When the etch step *GaF + *NH + HCl(g) → *GaF-Cl + *NH-H (HCl splitting its H-Cl bond over GaF and NH) on F/H-terminated GaN(10-10) (one F per surface Ga, one H per surface N) (simulation cell of 0.99 nm²) is calculated with r2SCAN+rVV10 (remark: not checked against measurements), the activation barrier (from the adsorbed state) is 1.89 eV, the transition-state energy (relative to the separated reactants) is 1.39 eV and the reverse barrier is 0.52 eV.
When the gas-phase dissociative ionization e⁻ + CuCl(thf) → Cu(thf) + Cl⁺ + 2 e⁻ (thf: tetrahydrofuran) is calculated with CCSD(T)//ωB97X-D3(BJ) (remark: not checked against measurements), the thermochemical threshold energy at 0 K is 17.88 eV.
When the removal of one surface atom as SnBr4(g) on previously adsorbate-free (110) face of rutile-structure SnO2 in which 2 bromine atoms take the place of each of 7.0 oxygen atoms per nm² (surface area of 1.29 nm² per cell) is calculated with RPBE//r2SCAN+rVV10 (remark: not checked against measurements; a rebuilt layer, which a real surface needn't reach; an upper bound; sensitive to the slab's thickness), the removal energy (at the easiest site found, with any ligands taken from the surface) is 0.33 eV.
We ran r2SCAN ΔSCF on r2SCAN+rVV10 geometries on a surface Zn atom (bonded to 3 O, and to C of the adsorbate; 1.1 Å below the adsorbate-free surface's top heavy atom) beside intact adsorbed CO on hydroxylated wurtzite ZnO(0001), with 5.6 bridging OH per nm² (coverage 0.92 per nm²) (remark: the slab has an unscreened polarization field; a bond of the surface opens) and found that its final-state (screening) part of the Zn 2p3/2 shift (relative to the substrate's own line) is -0.41 eV.
We ran GGA-PBEsol on the band of the umbrella of SiH3 bonded to C (mixed with the antisymmetric deformation of SiH3 bonded to C; one mode per cell) at the reacting site after the step SiH4(g) → SiH3* + H* (at the two atoms of one dimer (bare Si and bare C)) on adsorbate-free Si(001)-(2x1) (in-plane cell area of 2.4 nm²) (remark: not checked against measurements; another conformer than in r2SCAN+rVV10; the product may have lower forms) and found that its infrared intensity (per cell, field normal to the surface) is 48 km/mol.
We ran rev-vdW-DF2 on solid Os(tmeda)(acac)2 (molecular crystal, SG P-1, 2 f.u./primitive cell, hypothetical packing modeled on the Ru analog) (remark: this method missed its lab check on differences between like compounds; this functional's sublimation energies depend on the pseudopotentials) and found that its static sublimation energy (no vibrations) is 135.5 kJ/mol, its sublimation enthalpy at 298 K (estimated as the static energy minus 2RT) is 130.5 kJ/mol, its energy to separate the crystal into unrelaxed molecules is 141.9 kJ/mol and its energy change of a free molecule on relaxing from its shape in the crystal is -6.5 kJ/mol.
When an O atom (bonded to 2 In, 1 Ga and 1 Zn; 3.62 Å from the defect) at interstitial H (charge +1; as a hydroxyl; nearest metals In at 2.5 Å, In at 2.6 Å, Ga at 2.6 Å, Zn at 2.7 Å and In at 2.7 Å) in amorphous indium gallium zinc oxide with an atomic ratio of In:Ga:Zn = 2:1:3 is calculated with LAK on r2SCAN geometries (remark: such values missed their lab check; a learned potential made the glass), the quadrupole coupling C_Q of ¹⁷O is 2.14 MHz.
We ran PBEsol on r2SCAN geometries on Hf migration by the vacancy mechanism in TaC (Fm-3m) (on Ta's site, paired with a vacancy of Ta) (remark: not checked against measurements; activation energies built on it missed their lab check) and found that its migration barrier (in all three dimensions) is 5.72 eV and its top of the highest hop in which the guest moves (above the lowest guest-vacancy pair) is 5.68 eV.
We ran r2SCAN meta-GGA on an O atom (bonded to 3 Ga; 2.55 Å from the defect) at an O vacancy with one H 2.6 Å away (charge -1; as H on metal; the missing O was bonded to 1 Ga and 3 Zn; the metals nearest to the vacant site are Ga at 1.5 Å, Zn at 1.7 Å, Zn at 1.8 Å, Zn at 3.0 Å and Ga at 3.3 Å) in amorphous indium gallium zinc oxide with an atomic ratio of In:Ga:Zn = 1:3:2 (remark: such values missed their lab check; a learned potential made the glass; metals trap two of the electrons, and in HSE06 such forms are almost never as stable as charge +1) and found that its quadrupole coupling C_Q of ¹⁷O is 4.02 MHz and its field-gradient asymmetry η is 0.61.
When a Zn atom (neighbours O at 1.92, 1.92 and 1.94 Å; nearest metal Zn at 2.86 Å; 2.52 Å from the defect) at an O vacancy (charge +2; the missing O was bonded to 1 In and 3 Zn; nearest metals Zn at 2.0 Å, Zn at 2.1 Å, Zn at 2.5 Å, In at 2.8 Å and In at 2.9 Å) in amorphous In-Zn oxide (In:Zn = 1:2) is calculated with LAK ΔSCF on r2SCAN geometries (remark: not checked against measurements; a learned potential made the glass; includes a lasting rearrangement of the glass; without the cell's charged background, about 0.2 eV higher per unit of positive charge), the core-level Zn 2p binding-energy shift (relative to its element's mean in the defect-free film) is 0.85 eV.
When a free-standing [110] nanowire (d = 0.87 nm) of cubic Co (Fm-3m, no. 225) (14 atoms per period) is calculated with RPBE on rescaled PBEsol geometries (remark: this method missed its lab check on elements' work functions), the work function is 4.29 eV.
We ran r2SCAN+rVV10 on the reaction Si-O + H2S → Si-SH + H-O of one molecule with one Si-O bond in non-crystalline Si2N2O (one representative site, d(Si–O) = 1.64 Å, ∠Si–O–Si = 133°, attacked Si bound to 1 O + 3 N, leaving O to 2 Si) (remark: a learned potential made the glass; the attacked bond doesn't fully break) and found that its zero-point correction to the transition-state energy (relative to the free gas and the empty glass) is 0.11 eV and its zero-point correction to the reaction energy (from the free gas and the empty glass) is 0.19 eV.
We ran r2SCAN meta-GGA on an O atom (bonded to 2 Ga; to 3 Ga without the defect; 2.62 Å from the defect) at an O vacancy holding two H (charge +2; as one H on metal and a hydroxyl; the missing O was bonded to 2 Ga and 1 Zn; nearest metals Ga at 1.8 Å, Ga at 1.9 Å, Zn at 2.6 Å, Ga at 2.9 Å and Ga at 3.7 Å) in amorphous In-Ga-Zn oxide (In:Ga:Zn = 1:4:1) (remark: such values missed their lab check; a learned potential made the glass) and found that its quadrupole coupling C_Q of ¹⁷O is 5.46 MHz and its field-gradient asymmetry η is 0.73.
We ran r2SCAN+rVV10 on rescaled rev-vdW-DF2 geometries on the Pd_Ni defect 0.1 Å beneath the Ni/Si-terminated (010) surface of NiSi (lattice constants ordered b < a < c) (remark: the same calculation in rev-vdW-DF2 missed its lab check on pure metals) and found that its substitution energy (Pd taken from solid Pd, Ni returned to ferromagnetic solid Ni) is -0.40 eV and its segregation energy (from the like site 5.0 Å deep, negative if this site is favored) is -0.65 eV.
We ran r2SCAN+rVV10 on the reaction SiH3* → SiH2* + H* (decomposition of an adsorbed fragment; the group's H moves to a surface Ge atom that is three or more bonds from its site, and its Si atom bonds to a surface Ge atom that is two bonds from its site) at the two atoms of one dimer (Ge-SiH3 and Sn-H) on clean Ge(001)-(2×1) apart from the reaction site (A = 2.56 nm² per surface cell) (remark: a bare dimer is flat rather than buckled in some state) and found that its zero-point correction to the reaction energy is -0.01 eV.
When a free-standing (001) slab of antipolar orthorhombic (Pbca) HfO2 with 6 cation layers (indexing cell 10.0 × 5.2 × 5.0 Å, adsorbates: none, defects per 52 Å² cell: 2 Y_Hf and 1 V_O, dopant location: middle layers) is calculated with r2SCAN+rVV10 (remark: not checked against measurements), the mean effective coordination number of Y is 6.8, the mean bond length of Y is 2.276 Å, the mean Bader charge of Y is 2.25 e, the shortest distance from Y to Y is 4.02 Å, the shortest distance from Y to O vacancy is 2.14 Å and the mean change in the bond vectors far from the dopants is 0.15 Å.
When the gas-phase ligand exchange Rh(acac)(cod) + AlH(CH3)2 → RhH(cod) + Al(acac)(CH3)2 (acac: acetylacetonate, cod: 1,5-cyclooctadiene) is calculated with r2SCAN-D4//ωB97X-D3(BJ) (remark: not checked against measurements), the reaction enthalpy at 298 K is -76.0 kJ/mol.
When Zn-Zr co-doped wurtzite AlN with 16.7% Zn and 16.7% Zr on the cation sites ((0001) film, ε_xx = ε_yy = +3%, single SQS cell (Al32Zn8Zr8N48), lowest unconstrained switching pathway found, 48 f.u. switched) is calculated with HSE06 on r2SCAN+rVV10 geometries, the theoretical band gap (at the transition state) is 2.8 eV.
We ran r2SCAN-D4//ωB97X-D3(BJ) on the gas-phase ligand exchange Ir(acac)(cod) + Al(CH3)2Cl → Ir(cod)Cl + Al(acac)(CH3)2 (acac: acetylacetonate, cod: 1,5-cyclooctadiene) (remark: not checked against measurements) and found that its reaction enthalpy at 298 K is -27.1 kJ/mol.
When randomly distributed As_Al substitutional defects in cubic Al (Fm-3m, no. 225) (concentration of 12.0 per 100 host sites, no thermal vibrations, isotropic average) is calculated with LDA + Kubo-Greenwood on PBEsol geometries, the residual resistivity is 18.1 μΩ cm and the residual resistivity per defect concentration is 1.5 μΩ cm per % of sites.
When the elementary reaction Si3H8* → SiH3SiH2SiH2* + H* on the Si-terminated (111) surface of C54-phase TiSi2 at a preadsorbed I coverage of 5.9 nm⁻² (in-plane cell area 1.36 nm²) is calculated with r2SCAN+rVV10//rev-vdW-DF2 (remark: the same calculation in rev-vdW-DF2 missed its lab check on clean surfaces' barriers; it may split as it lands; the layer has a lower arrangement that the search missed; the layer rearranges into a higher form than its reference, and a lower one may exist), the activation barrier from the adsorbed reactant is 0.65 eV.
When the gas-phase dissociation MnCp(CO)2(PH3)⁺ → MnCp(CO)2 + PH3⁺ is calculated with ωB97M-V//ωB97X-D3(BJ) (remark: not checked against measurements; the double hybrid and the other functionals disagree; a ground state's spin is unsure), the dissociation energy at 0 K is 4.56 eV.
When the reaction Rh(MeCp)(chd)* → Rh(chd)* + (MeCp)* on Rh(211) (chd: 1,3-cyclohexadiene) is calculated with RPBE//rev-vdW-DF2 (remark: an adsorbate's ring lies on the surface, and has nearly left its metal; no saddle, as the path falls straight to the products), the energy of the proposed path's top above the adsorbed reactant is 0.03 eV.
When a Si vacancy near the interface of SiO2 on Si0.5Ge0.5(001) strained to Si (0.9 Å into the Si0.5Ge0.5 from interface 1, at a site bonded to 1 Ge + 2 O + 1 Si) is calculated with TASK (remark: one site in one model; the defect moves or rebonds away from this site; not converged with the cell's size; the same calculation in HSE06 missed its lab check), the effective correlation energy U (charge -1) is 1.51 eV.